Computed values

compound  space group  system  functional  result
LaYAl2O6  R32  (0001)-plane biaxial strain: -0.8%  MACE-MPA-0 (machine-learned potential)  energy relative to the unstrained cell 1.967 meV/atom; mean in-plane stress, positive in tension -3.656 GPa
Mg4Se3Te  P3m1  -  SevenNet-0+D3(BJ) (machine-learned potential)  volume 27.5 Å³/atom